[r²SCAN shifted to the HSE06 gap] orthorhombic CaCdSiO4 [Pnma]: refractive index n along [100] at λ = 589 nm = 1.73, refractive index along the b axis at 589 nm = 1.75, refractive index nc at 589 nm = 1.76
[HSE06] triclinic C13H18N2O6 [P-1]: computed Eg (direct) = 4.05 eV, computed fundamental gap including spin–orbit effects = 4.05 eV
[r2SCAN] RuRhGaGe [F-43m]: intensity reflection coefficient at 450 nm = 57 %, intensity reflection coefficient at 550 nm = 51 %, intensity reflection coefficient at 633 nm = 49 %, intensity reflection coefficient at 650 nm = 49 %
[r2SCAN] Ca4Cu3Ga [Pmm2]: principal component of the electric field gradient at the gallium site = 4.27 ×10²¹ V/m², asymmetry parameter of the electric field gradient at Ga = 0.46, Ga NQCC (absolute value) = 17.6 MHz, highest NQR transition frequency for Ga = 9.13 MHz
[r2SCAN] hexagonal Zr3C2Bi [P63/mmc]: intensity reflection coefficient at 450 nm = 41 %, intensity reflection coefficient at 550 nm = 49 %, intensity reflection coefficient at 633 nm = 59 %, intensity reflection coefficient at 650 nm = 60 %
[r2SCAN] monoclinic TlSc(SO4)2 [C2/m]: S–O nearest-neighbor distance = 1.45 Å, Sc–O nearest-neighbor distance = 2.05 Å, Tl–O nearest-neighbor distance = 3.00 Å
[r²SCAN+rVV10] monoclinic Tl3CeU2Te6 [C2/m]: mean atoms-in-molecules (AIM) basin volume for Tl = 32.6 Å³, mean atoms-in-molecules (AIM) basin volume for Ce = 23.1 Å³, mean atoms-in-molecules (AIM) basin volume for U = 24.6 Å³, mean atoms-in-molecules (AIM) basin volume for Te = 43.9 Å³
[r2SCAN] rhombohedral Sr3Pt7Au2 [R-3m]: mean atoms-in-molecules (AIM) basin volume for Sr = 16.9 Å³, mean atoms-in-molecules (AIM) basin volume for Pt = 21.0 Å³, mean atoms-in-molecules (AIM) basin volume for Au = 19.8 Å³